Simulation summary

Q: What does r2SCAN+rVV10 give for the (101) surface of CoSn2 (I4/mcm) (4.1 Å film)?
A: The γ_surf is 1.05 J/m².

Task: estimate the PBEsol result for a (001)-oriented surface of gadolinium dodecaboride (GdB12) (Fm-3m) (d_slab = 11.2 Å).
Answer: γ_surf 3.85 J/m²

Task: estimate the CHGNet 0.3.0 (machine-learned potential) result for the (001) surface of beta-MoB (Cmcm) (7.7 Å film).
Answer: γ_surf 2.11 J/m²

Experimentally, W (Im-3m) has a mean surface energy of 2.8 J/m² (crystal-vapor).
Q: What does LDA give for a bcc wolfram(110) slab (d_slab = 4.5 Å) (remark: doubtful: it includes the strain energy of another functional's geometry)?
A: The γ_surf is 3.49 J/m².